{"compound": "rock-salt CaS", "space_group": "Fm-3m", "system": "S vacancy defect", "method": "r2SCAN with HSE06 band edges", "remark": "further charges may be stable", "unpaired electrons (charge +2)": 0.00, "unpaired electrons (charge +1)": 1, "unpaired electrons (charge 0)": 0.00}